Computed values

formula, symmetry, system, experimental value, theory, remark, result
SbSe4Te, "C2/c, monoclinic", +1.5% equibiaxial strain in (001), -, LDA, -, density of states within about 0.4 eV of the Fermi level 0.380 states/eV per atom
O2SSc6Zr3, "C2/m, monoclinic", strained +6.75% in shear between [001] and [010], -, optB88-vdW, -, density of states within about 0.4 eV of the Fermi level 0.976 states/eV per atom
ordered PbGe0.25Si1.75, "P3m1, trigonal", in the Sn4GeSi7 lattice, -, r²SCAN, -, density of states within about 0.4 eV of the Fermi level 0.239 states/eV per atom
ReS8WZr2, "P3m1, trigonal", -, -, optB86b-vdW, -, density of states within about 0.4 eV of the Fermi level 0.372 states/eV per atom
Ag3Cu4Hf4Pd, "Amm2, orthorhombic", -, -, HSE, -, density of states within about 0.4 eV of the Fermi level 0.330 states/eV per atom
As2FeRhSr, "C2, monoclinic", -, -, HSE, -, density of states within about 0.4 eV of the Fermi level 0.299 states/eV per atom
GePb8C3, P3m1, -, -, LDA, -, density of states within about 0.4 eV of the Fermi level 0.434 states/eV per atom
As3InTi4, "P63/mmc, hexagonal", +3% equibiaxial strain in (11-20), -, r²SCAN, -, "density of states within about 0.4 eV of the Fermi level 0.665 states/eV per atom; energy relative to the unstrained cell 17.12 meV/atom; mean in-plane stress, positive in tension 5.024 GPa"
C6GePb6Sn, "R3m, rhombohedral", -, -, GGA-PBEsol, -, density of states within about 0.4 eV of the Fermi level 0.272 states/eV per atom
Ti2P, Pnma, -, -, LDA, -, density of states within about 0.4 eV of the Fermi level 0.828 states/eV per atom
AlIn5N4Sb2, "P3m1, trigonal", -, -, MS1, -, density of states within about 0.4 eV of the Fermi level 0.241 states/eV per atom
Mo2STe7V2, "P3m1, trigonal", +1% [0001] uniaxial strain, -, r2SCAN+D3(BJ), -, density of states within about 0.4 eV of the Fermi level 0.321 states/eV per atom; spin polarisation near the Fermi level 19.49 %; largest spin moment on one atom 1.194 μB
AuMo2Se4, "Fd-3m, cubic", -, -, N12, not the ground state, density of states within about 0.4 eV of the Fermi level 1.007 states/eV per atom; spin polarisation near the Fermi level 24.38 %; largest spin moment on one atom 0.839 μB
CoGa8La2, "P4/mmm, tetragonal", -2% [100] uniaxial strain, -, GGA-PBEsol, -, "density of states within about 0.4 eV of the Fermi level 0.403 states/eV per atom; energy relative to the unstrained cell 3.646 meV/atom; uniaxial stress, positive in tension -3.014 GPa"
Ca3Ni8In, R3m, at 5 GPa, -, SOGGA, -, density of states within about 0.4 eV of the Fermi level 0.813 states/eV per atom
Al2Ca2MgTl4, "P-1, triclinic", "33% unlike-species pairs, P-1 ordering", -, r²SCAN, -, density of states within about 0.4 eV of the Fermi level 0.364 states/eV per atom
Pb4Se5TeZn2, "P-3m1, trigonal", -, -, r²SCAN, -, density of states within about 0.4 eV of the Fermi level 0.041 states/eV per atom; elastic constant C11 64.55 GPa; elastic constant C12 59.11 GPa; elastic constant C13 41.83 GPa; elastic constant C33 91.75 GPa; elastic constant C44 21.60 GPa
VSnTeS2Se, Cm, on the lattice of NbSnTeS2Se, -, r2SCAN+rVV10, -, density of states within about 0.4 eV of the Fermi level 0.462 states/eV per atom; spin polarisation near the Fermi level 42.18 %; largest spin moment on one atom 1.406 μB
CuFe2Ru9, "P4/mmm, tetragonal", -, -, GGA-PBEsol, -, density of states within about 0.4 eV of the Fermi level 1.153 states/eV per atom; spin polarisation near the Fermi level -4.25 %; largest spin moment on one atom 1.181 μB
BiSb3Y4, "Fmmm, orthorhombic", -, -, GGA-PBEsol, -, density of states within about 0.4 eV of the Fermi level 0.153 states/eV per atom
C8H6N2O2Te4, P-1, -1% biaxial strain in the (010) plane, -, v2-sregTM, -, density of states within about 0.4 eV of the Fermi level 0.090 states/eV per atom
FFeO, "P41212, tetragonal", -, "FFeO (tetragonal, P42/mnm): ordered moment = 4.8 μB (for Fe, neutron diffraction)", OFR2, not the ground state, density of states within about 0.4 eV of the Fermi level 0.725 states/eV per atom; spin polarisation near the Fermi level -48.09 %; largest spin moment on one atom 3.984 μB
Mo3PtS7Te, "Pm, monoclinic", "+2.4% [100] uniaxial strain, lateral dimensions fixed", -, OFR2, "doubtful: the average over energy may be far from the value at the Fermi level itself, and can even change the other way", density of states within about 0.4 eV of the Fermi level 0.159 states/eV per atom
AsCu2PZr8, "P4/m, tetragonal", pressure: 10 GPa, -, r²SCAN, -, density of states within about 0.4 eV of the Fermi level 0.763 states/eV per atom